## manganese aluminum (space group Pm3̄m), (1 1 0) face, film 6.2 angstroms in thickness
optB86b-vdW results
D(E) averaged from about 0.2 eV below to about 0.2 eV above E_F: 0.792 states/eV per atom
spin polarization near E_F: -27.54 %
highest spin magnetic moment among all atomic sites: 3.239 μB

## CdZn3O4 (space group R-3m)
r2SCAN+D3(BJ)-ATM results
formation enthalpy: -1.46 eV per atom

## Ir₄Sc₃Ti (space group P4/mmm)
BLYP results
D(E) averaged from about 0.2 eV below to about 0.2 eV above E_F: 0.472 states/eV per atom

## Au₃Hf₂Rh (space group P4mm)
hybrid DFT (HSE06) results
remark: doubtful: it includes the strain energy of another functional's geometry
formation enthalpy: -0.74 eV per atom

## GeNi₅ (space group C2/m), (1 0 0) face, film 11.0 angstroms in thickness
PBEsol+DMFT results
largest paramagnetic-state d-shell local moment at long times: 0.347 μB
largest instantaneous d-electron local moment: 1.024 μB
quasiparticle mass enhancement: 1.978

## Rb3Na6SbAs2O12 (space group I222)
hybrid DFT (HSE06) results
calculated E_g: 4.84 eV

## B₄Co₄Fe₃Ni (space group Cmm2), substitutional Zn impurity at the Fe site (Zn_Fe) (next to 4 B, 8 Co, 1 Fe and 2 Ni), site fraction 1/9
DFT (r2SCAN) results
substitution energy: 0.96 eV

## BaMo₃Te₃ (space group P6₃/m), (0001) face, film 11.4 angstroms in thickness
DFT (PBEsol) results
work function Φ: 3.35 eV

## Ga₉S₃Se₅Te (space group P3), two solute atoms far from each other
DFT (LDA) results
remark: doubtful: it includes the strain energy of another functional's geometry
defect–defect interaction energy (negative if attractive): 0.031 eV

## Fe₆Ga₆Hf (space group Immm), neutral Fe vacancy (V_Fe) (site 2 of 2), 26 atoms/cell
hybrid DFT (HSE06) results
D(E) averaged from about 0.4 eV below to about 0.4 eV above E_F: 0.323 states/eV per atom
spin polarization near E_F: -21.11 %
net spin magnetisation per cell: 28.88 μB
highest spin magnetic moment among all atomic sites: 3.022 μB

## Zr6RuIn2 (space group P-62m)
DFT (r2SCAN) results
theoretical density: 7.380 g/cm3
average nearest-neighbor distance: 2.876 Å
lattice parameter along the a axis: 8.187 Å
unit cell dimension c: 3.403 Å
mean In–neighbor distance (9 nearest neighbors): 3.072 Å

## Pb₂SSe₂Sn (space group P3̄m1), (112̄0) face, film 4.2 angstroms in thickness
DFT (LDA) results
remark: doubtful: it includes the strain energy of another functional's geometry
surface energy: 0.34 J/m2

## Cs3ClBr2 (space group P-3m1), (10-10) surface, 17.4 Å film
vdW-DF3-opt2 results
ionisation energy: 4.86 eV

## 4H-SiC (space group P63mc), neutral Co interstitial, 72-atom cell
DFT (PBEsol) results
net spin magnetisation per cell: 1 μB
highest spin magnetic moment among all atomic sites: 0.557 μB

## Ba₂FInO₃ (space group P4/nmm), (1 0 0) face, film 10.4 angstroms in thickness
hybrid DFT (HSE06) results
surface energy: 0.70 J/m2

## LaOSn (space group P4/nmm), (1 0 0) face, film 6.1 angstroms in thickness
hybrid DFT (HSE06) results
calculated E_g: 0.00 eV